Within r²SCAN, a neutral Al interstitial in ScAl4N5 [I-4m2] (50-atom cell, from the pure elements) is found to have an energy of formation of 5.5 eV.
Within r2SCAN+rVV10, a Vac_{Ni}⁰ center in Sr2FeNiO6 [Fm-3m] (40-atom cell, from the pure elements) (remark: doubtful: it includes the strain energy of another functional's geometry) is found to have an energy of formation of 5.7 eV.
A neutral Cu interstitial in In8N5P3 [Pm] (32-atom cell, from the pure elements) was studied in WC (remark: doubtful: it includes the strain energy of another functional's geometry), where its energy of formation equals 1.2 eV.
A Vac_{Al}⁰ center (next to 5 Al, 4 Rh, 4 Ru and 1 Ta) in TaRu2RhAl2 [P4mm] (48-atom cell, from the pure elements) was studied in PBEsol (remark: doubtful), where its energy of formation equals 3.9 eV.
A Vac_{Sb}⁰ center (site 7 of 7) in InGa5AlSb7 [Cm] (42-atom cell, from the pure elements) was studied in LDA (remark: doubtful: it includes the strain energy of another functional's geometry), where its energy of formation equals 3.2 eV.
Within MACE-MPA-0 (machine-learned potential), a N_{i}⁰ center in Ta3W [P4/mmm] (32-atom cell, W-rich) is found to have an energy of formation of -1.9 eV.
A Pd_{Ca}⁰ center (16-fold site) in Ca3Pd7Ag2 [C2/m] (36-atom cell, from the pure elements) was studied in PET-OMat-S (machine-learned potential), where its energy of formation equals 2.4 eV.
Within PET-OMat-S (machine-learned potential), a Li_{i}⁰ center in TiSi3C4 [Amm2] (64-atom cell, from the pure elements) is found to have an energy of formation of -0.2 eV.
A Co_{Pt}⁰ center in Co2PtNi [P4/mmm] (32-atom cell, from the pure elements) was studied in MACE-MPA-0 (machine-learned potential), where its energy of formation equals 0.4 eV.
A neutral Co vacancy (site 2 of 4) in Sc3ZrCo8 [R3m] (36-atom cell, from the pure elements) was studied in PBEsol, where its energy of formation equals 2.2 eV.
Within PBEsol, a Vac_{Zn}⁰ center in Mg5ZnIn2 [C2/m] (32-atom cell, from the pure elements) is found to have an energy of formation of 0.9 eV.
Within optPBE-vdW, a Vac_{Te}⁰ center (4-fold site) in RuFeTe4 [P2/m] (24-atom cell, from the pure elements) is found to have an energy of formation of 3.0 eV.
Within MS-B86bl, a Vac_{Sc}⁰ center in Sc4TiAl3 [P4/mmm] (32-atom cell, from the pure elements) (remark: doubtful: it includes the strain energy of another functional's geometry) is found to have an energy of formation of 2.2 eV.
A Vac_{S}⁰ center (3-fold site) in Rh3S8 [R-3] (33-atom cell, Rh-rich) was studied in PBEsol, where its energy of formation equals 1.0 eV.
A neutral Sb vacancy (next to 10 Ti) in Ti10VSb5 [C2] (32-atom cell, from the pure elements) was studied in MACE-MPA-0 (machine-learned potential), where its energy of formation equals 3.6 eV.
A neutral Se vacancy (site 1 of 3) in Y6BiSe5 [C2/m] (36-atom cell, from the pure elements) was studied in PBEsol, where its energy of formation equals 3.9 eV.
A Vac_{Hf}⁰ center in HfCoSi [P4/nmm] (24-atom cell, from the pure elements) was studied in LDA (remark: doubtful: it includes the strain energy of another functional's geometry), where its energy of formation equals 4.5 eV.
Within SevenNet-l3i5 (machine-learned potential), a Vac_{Ti}⁰ center in SrTiF5 [C2/c] (28-atom cell, from the pure elements) is found to have an energy of formation of 3.2 eV.
Within r²SCAN, a Vac_{Ga}⁰ center (site 1 of 3) in InGa3N2As2 [Pm] (32-atom cell, from the pure elements) is found to have an energy of formation of 2.1 eV.
An Al_{Pd}⁰ center (12-fold site) in Pd3Al [P4/mbm] (32-atom cell, Pd-rich) was studied in PBEsol, where its energy of formation equals 1.5 eV.
Within HSE06, a Vac_{C}⁰ center in Sc4C2F [R-3m] (28-atom cell, from the pure elements) (remark: doubtful: it includes the strain energy of another functional's geometry) is found to have an energy of formation of 2.6 eV.
Within PBEsol, an Al_{i}⁰ center in CaAu8Al4 [C2/m] (26-atom cell, from the pure elements) is found to have an energy of formation of 0.4 eV.
A neutral Mg vacancy (site 2 of 2) in MgCd2S3 [Cm] (36-atom cell, from the pure elements) was studied in optPBE-vdW (remark: doubtful: it includes the strain energy of another functional's geometry), where its energy of formation equals 5.9 eV.
A Vac_{Sc}⁰ center (site 2 of 2) in YSc4In3N8 [P2/m] (32-atom cell, from the pure elements) was studied in r²SCAN, where its energy of formation equals 9.7 eV.
A Vac_{Ge}⁰ center (site 3 of 3) in ScGe3 [Cmcm] (32-atom cell, Sc-rich) was studied in r²SCAN, where its energy of formation equals 0.7 eV.
A Vac_{Cl}⁰ center in Sr2ScO3Cl [P4/nmm] (28-atom cell, from the pure elements) was studied in r²SCAN, where its energy of formation equals 4.9 eV.
Within r²SCAN, a Zr_{Ir}⁰ center in ZrNbMoIr [F-43m] (32-atom cell, from the pure elements) is found to have an energy of formation of 2.5 eV.
A neutral Pb vacancy (next to 5 Se and 1 Te) in Pb5CdSe3Te3 [P1] (24-atom cell, from the pure elements) was studied in PET-OMat-S (machine-learned potential), where its energy of formation equals 1.7 eV.
Within HSE06, a neutral Hg-on-Zn antisite in CdHg2ZnTe4 [P-4m2] (32-atom cell, from the pure elements) is found to have an energy of formation of 0.6 eV.
Within HSE06+D3(BJ), a Vac_{Hf}⁰ center (site 1 of 2) in Hf3Ti2Se10 [P-3m1] (45-atom cell, from the pure elements) (remark: doubtful: it includes the strain energy of another functional's geometry) is found to have an energy of formation of 9.2 eV.
Within PET-OMAD-S (machine-learned potential), a Pt_{Ag}⁰ center in Pt2AgGa2 [P4/mbm] (30-atom cell, from the pure elements) is found to have an energy of formation of -0.1 eV.
Within PET-OMat-S+D3(BJ) (machine-learned potential), a Vac_{Hf}⁰ center (next to 4 S and 2 Se) in Hf3TiS2Se6 [C2/m] (36-atom cell, from the pure elements) is found to have an energy of formation of 7.4 eV.